{"compound": "In4SSe3Te2", "system": "nanosheet", "method": "PBEsol", "work function Φ [eV]": 5.43}
{"compound": "VSnSe4", "system": "nanosheet, biaxially strained in plane by -0.8%", "method": "PBEsol", "work function Φ [eV]": 5.36}
{"compound": "TiSnS4", "system": "sheet", "method": "PW91", "work function Φ [eV]": 6.33}
{"compound": "VTeSe", "system": "nanosheet", "method": "LDA", "remark": "doubtful", "work function Φ [eV]": 5.10}
{"compound": "SnZrS2Se2", "system": "nanosheet, in the unit cell of SnPtS2Se2", "method": "WC", "work function Φ [eV]": 5.92}
{"compound": "TaSe2 (tantalum(IV) selenide)", "system": "nanosheet, uniaxial strain of +3% parallel to the shortest primitive vector", "method": "LDA", "work function Φ [eV]": 5.68}